Compound  Case  Functional  Remark  Result
aqueous Si-N scission with HF as the etching species (SiF3-N(CH3)SiH3 cluster for SiCN)  3 further explicit waters, etchant at 1 mol/L, associative path  PBE0-D3(BJ)/SMD//B3LYP-D4  this method missed its lab check  Gibbs free energy of TS4 (Si–N cleavage and H transfer) relative to the separated reactants at 25 °C -1.0 kJ/mol; relative Gibbs energy of the post-reaction complex (25 °C, separated reactants as zero) -71.4 kJ/mol
Si nitride Si-N bond cleavage by H2F3⁻ (Si(NHSiH3)F2-NHSiH3 cluster, aqueous phase)  3 further explicit waters, etchant at 1 mol/L, associative path  LC-ωPBE-D3(BJ)/SMD//B3LYP-D4  this method missed its lab check; in ωB97M-V/SMD it lies below a neighboring minimum, so is no barrier from that side  Gibbs free energy of the fourth transition state (2 H transfers) relative to the separated reactants at 25 °C -27.9 kJ/mol